[r2SCAN+U] wolframite-type VFeO4: hole effective mass at 32° from the a* axis = 1.1 m_0, hole effective mass at 32° from the c axis = 2.4 m_0, hole effective mass along b = 3.4 m_0
[r2SCAN+rVV10] FrCuCm2S4 [Cmcm]: a-axis hole effective mass = 1.2 m_0, hole effective mass along [001] = 3.4 m_0, hole effective mass along b = 4.8 m_0
[r²SCAN] Lu3CuO6 [P-1]: mh* (3° from b) = 0.57 m_0, mh* (5° from a) = 5.4 m_0
[r²SCAN] TiNa3F7 [Cm]: hole effective mass along b = 6.7 m_0, hole effective mass at 16° from the a* axis = 7.2 m_0, hole effective mass at 16° from the c axis = 13 m_0
[r2SCAN+rVV10] In2LiKBr8 [I-4m2]: mh* (ab plane) = 6.8 m_0, hole effective mass along [001] = 1.9 m_0
[r²SCAN] K2NiF4-type Ca2GeO4 [I4/mmm]: mh* (ab plane) = 2.3 m_0, hole effective mass along [001] = 0.80 m_0
[r²SCAN] PaYCa2O6 [R3]: mh* (ab plane) = 2.3 m_0, hole effective mass along [001] = 2.6 m_0
[r2SCAN+rVV10] In3Tl2KBr6 [C2/m]: hole effective mass along b = 0.53 m_0, hole effective mass along [001] = 0.61 m_0, mh* (⊥ bc plane) = 4.3 m_0
[r2SCAN+rVV10] GaHgTeCl [P3m1]: mh* (ab plane) = 1.1 m_0, hole effective mass along [001] = 1.0 m_0
[r2SCAN+rVV10] Sn2SiSe4 [Cm]: valence-band hole effective mass at an angle of 13° to the reciprocal axis c* = 0.097 m_0, hole effective mass along b = 0.37 m_0, mh* (13° from a) = 3.9 m_0
[r²SCAN] CeCa2F8 [C2/m]: hole effective mass at 26° from [101] = 8.6 m_0, hole effective mass along b = 15 m_0, hole effective mass at 23° from [10−1] = 50 m_0
[r²SCAN] CaAl2SiO6 [P21/c]: hole effective mass along b = 1.9 m_0, hole effective mass along [001] = 5.0 m_0
[r2SCAN+rVV10] ScNaK2As2 [Ibam]: hole effective mass along [001] = 0.59 m_0, a-axis hole effective mass = 1.1 m_0
[r²SCAN] RbNaTcO4 [I-4]: mh* (ab plane) = 9.5 m_0
[r2SCAN+rVV10] C17H15N3O3 [Cc]: a-axis hole effective mass = 4.0 m_0
[r2SCAN+rVV10] InPSe3S [P1]: hole effective mass at 20° from [011] = 0.57 m_0, mh* (21° from a) = 0.70 m_0, hole effective mass at 6° from [1−11] = 1.7 m_0
[r²SCAN] RbGeF5 [P4/mmm]: mh* (ab plane) = 3.4 m_0
[r²SCAN] GaLaSrO4 [I4mm]: mh* (ab plane) = 3.2 m_0, hole effective mass along [001] = 1.8 m_0
[r²SCAN] Li2NaBO3 [P21/c]: hole effective mass at 9° from the c axis = 9.5 m_0, hole effective mass along b = 16 m_0, hole effective mass at 9° from the a* axis = 23 m_0
[r²SCAN] NpAgBaO5 [C2/c]: hole effective mass at 5° from [101] = 2.4 m_0, hole effective mass along b = 5.8 m_0, hole effective mass at 8° from [10−1] = 6.1 m_0
[r2SCAN+rVV10] UYLiSe4 [Imma]: hole effective mass along b = 0.81 m_0, hole effective mass along [001] = 9.1 m_0, a-axis hole effective mass = 18 m_0
[r2SCAN+rVV10] GeTeBr [C2/m]: hole effective mass along b = 0.15 m_0, mh* (4° from a) = 0.82 m_0, valence-band hole effective mass at an angle of 4° to the reciprocal axis c* = 5.9 m_0
[r²SCAN] Hg2MgRb3F9 [P-3m1]: mh* (ab plane) = 4.1 m_0, hole effective mass along [001] = 8.0 m_0
[r²SCAN] CuCaSrO3 [Imm2]: hole effective mass along b = 0.28 m_0, hole effective mass along [001] = 4.6 m_0, a-axis hole effective mass = 44 m_0
[r2SCAN+rVV10] In2ZnTe2Se2 [C2]: mh* (2° from a) = 0.14 m_0, hole effective mass along b = 0.83 m_0, valence-band hole effective mass at an angle of 2° to the reciprocal axis c* = 6.2 m_0
[r2SCAN+rVV10] Rb3As [P63/mmc]: mh* (ab plane) = 2.2 m_0, hole effective mass along [001] = 3.4 m_0
[r2SCAN+rVV10] Bi4Ba3 [Fdd2]: a-axis hole effective mass = 0.60 m_0, hole effective mass along [001] = 1.2 m_0, hole effective mass along b = 6.3 m_0
[r2SCAN+rVV10] C26H20N2O2S4 [P-1]: a-axis hole effective mass = 1.4 m_0, mh* (16° from b) = 39 m_0
[r²SCAN] AgC3O5N5 [P21/c]: hole effective mass along b = 15 m_0, valence-band hole effective mass at an angle of 10° to the reciprocal axis c* = 18 m_0
[r2SCAN+U] Mn2Sr2RaSi4O14 [C2]: hole effective mass at 4° from the c axis = 5.2 m_0
[r²SCAN] SrS4O13 [C2/c]: hole effective mass at 3° from the c axis = 7.2 m_0, hole effective mass at 3° from the a* axis = 44 m_0
[r2SCAN+rVV10] AgAsSe2 [R-3]: mh* (ab plane) = 1.5 m_0, hole effective mass along [001] = 1.4 m_0